DFT results

[B2GP-PLYP-D3(BJ)//ωB97X-D3(BJ)] the gas-phase ion-pair formation e⁻ + TaF5(NCMe) → TaF5⁻ + MeCN⁺ + e⁻, NCMe: acetonitrile (remark: not checked against measurements): thermochemical onset at 0 K = 12.00 eV
[r2SCAN-D4//ωB97X-D3(BJ)] gas-phase dissociative electron attachment e⁻ + W(iPr)F5 → WF5⁻ + iPr (remark: not checked against measurements): thermochemical onset at 0 K = -0.15 eV
[r2SCAN-D4//ωB97X-D3(BJ)] gas-phase ion-pair formation e⁻ + GeEtCl → GeCl⁻ + C2H5⁺ + e⁻ (remark: not checked against measurements): thermochemical onset at 0 K = 9.22 eV
[CCSD(T)//ωB97X-D3(BJ)] the gas-phase ion-pair formation e⁻ + MoH2Cl3 → MoH2Cl2⁺ (rearranged) + Cl⁻ + e⁻ (remark: not checked against measurements; a ground state's spin is unsure): thermochemical onset at 0 K = 8.53 eV
[r2SCAN-D4//ωB97X-D3(BJ)] formation of the GeHF⁺/Cl⁻ ion pair in electron collisions with free GeHFCl molecules (remark: not checked against measurements): thermochemical onset at 0 K = 8.86 eV
[PBE0-D3(BJ)//ωB97X-D3(BJ)] fragmentation of an isolated Ru(CO)₃(PH₃) molecule into Ru(CO)₃⁻ and PH₃ upon electron attachment (remark: not checked against measurements): thermochemical onset at 0 K = -0.19 eV
[CCSD(T)//ωB97X-D3(BJ)] the gas-phase ion-pair formation e⁻ + MnO → Mn⁺ + O⁻ + e⁻ (remark: not checked against measurements; some of this molecule's thresholds have a large triples correction): thermochemical onset at 0 K = 9.71 eV
[ωB97M-V//ωB97X-D3(BJ)] gas-phase dissociative ionization e⁻ + SnCl2(thf) → SnCl(thf) + Cl⁺ + 2 e⁻, thf: tetrahydrofuran (remark: not checked against measurements): thermochemical onset at 0 K = 17.13 eV